Computed values

| Crystal | Space group | Theory | Remark | E_f [eV atom⁻¹] | experiment |
|---|---|---|---|---|---|
| Ba2Y2AsP | Imma | r2SCAN+rVV10 | - | -1.03 | - |
| La2ZnAgGe2 | P-6m2, #187 | DFT-PBEsol | - | -0.65 | - |
| MgHgIn2F10 | P-1, #2 | DFT-r2SCAN | - | -2.71 | - |
| TaWMo2C4 | Pmm2, #25 | DFT-HSE06 | doubtful: it includes the strain energy of another functional's geometry | -0.21 | - |
| La2CdSi2 | Immm, #71 | DFT-r2SCAN | - | -0.61 | - |
| tetragonal silicon disulfide | - | DFT-r2SCAN | - | -0.76 | SiS2 (Ibam): formation enthalpy -250.6 kJ/mol (298 K) |
| CsHg2 | Imma | DFT-HSE06 | doubtful: it relaxed to a cell whose proportions differ from the given one's by over 8% | -0.25 | - |
| Cd2ZnSe3 | Cmc2_1, #36 | r2SCAN+rVV10 | doubtful: it includes the strain energy of another functional's geometry | -0.74 | - |